Calculated properties

Within DFT-r2SCAN, ordered TiGe0.125Si0.875 (space group Pm, #6) is found to have a ρ of 4.55 g cm⁻³, a decomposition energy (negative if stable) of 8 meV/atom, an E_coh per atom of 5.40 eV atom⁻¹ and a Fermi-level density of states of 0.24 per eV per atom.
AlCuGeSiP4 (space group I-4, #82) was studied in DFT-r2SCAN, where its average volume per atom equals 18.9 Å³/atom.